Simulation summary

Mo2SSe2Te [P3m1], +1.5% biaxial strain in the (0001) plane, other dimensions held; GW (G0W0@LDA) (remark: doubtful); theoretical bandgap: 0.77 eV
Pb3CdS2Te2 [Cmm2, orthorhombic]; r2SCAN meta-GGA; theoretical bandgap: 0.00 eV
Zn4S3Se [P3m1, trigonal], shear strain of +2.4% between the [0001] and [1-100] directions; HSE06@PBE; theoretical bandgap: 2.46 eV
rocksalt PbSe [Fm-3m, cubic]; r2SCAN+rVV10; theoretical bandgap: 0.56 eV [experimental value: band gap = 0.26 eV (halite, 298 K)]
D022-Ga3Ti; LAK; theoretical bandgap: 0.00 eV [experimental value: band gap = 0 eV (tetragonal, a metal, no gap)]
LaCN2Cl [P21/m, monoclinic], (001) plane strained biaxially by +3%; DFT (PBE); theoretical bandgap: 3.28 eV
beta-pyrochlore W2CsO6, (001) plane strained biaxially by -1%; PW91; theoretical bandgap: 0.00 eV
indium zinc germanide (In2ZnGe) [Cmcm, orthorhombic]; r2SCAN meta-GGA; theoretical bandgap: 0.00 eV